Calculated properties

Crystal  Symmetry  Functional  Result  observed
Tb4CoCd  F-43m  r2SCAN  compression modulus 60 GPa  -
CdNiGa$_{4}$O$_{8}$  No. 160  r2SCAN+U  energy separation to the next valence band of the same spin 0.00 eV  -
AuSnIrS$_{3}$  No. 63  r2SCAN  mean atoms-in-molecules (AIM) basin volume for Au 27.9 Å³; mean atoms-in-molecules (AIM) basin volume for Sn 18.5 Å³; mean atoms-in-molecules (AIM) basin volume for Ir 15.8 Å³; mean atoms-in-molecules (AIM) basin volume for S 20.4 Å³  -
K$_{2}$CuH$_{2}$F$_{8}$  No. 14  r2SCAN  depth of the other spin channel's band edge below the valence band maximum 0.45 eV; energy of the other spin channel's band edge above the conduction band minimum 0.51 eV  -
La$_{3}$As$_{2}$S  No. 71  r2SCAN+rVV10  real part of the dielectric function at 633 nm 8.8; imaginary permittivity ε″ at 633 nm 4.0  -
BiZrO4  Cmmm  r2SCAN  mean atoms-in-molecules (AIM) basin volume for Bi 15.0 Å³; mean atoms-in-molecules (AIM) basin volume for Zr 10.6 Å³; mean atoms-in-molecules (AIM) basin volume for O 14.7 Å³  -
C$_{13}$H$_{21}$ClO$_{4}$  No. 2  r2SCAN+rVV10  electron effective mass at 9° from the b axis 4.9 m₀; conduction-band effective mass at 16° from the a axis 16 m₀  -
schmitterite (UTeO$_{5}$)  No. 57  r2SCAN+rVV10 shifted to the HSE06 gap  refractive index n along [100] at λ = 589 nm 2.07; refractive index n$_{b}$ at 589 nm 2.13; n (E ∥ c, λ = 589 nm) 2.16  UTeO5 (schmitterite, Pca21): refractive index = 2.05 (at 589 nm, middle principal value); UTeO5 (schmitterite): refractive index = 2.05 (single crystal, at 589 nm, middle principal value)